DFT results

Q: What does r2SCAN meta-GGA give for Hg2Mo2O7 (P-1)?
A: The minimum molybdenum–oxygen bond distance d_min is 1.71 Å and the minimum mercury–oxygen bond distance d_min is 2.11 Å.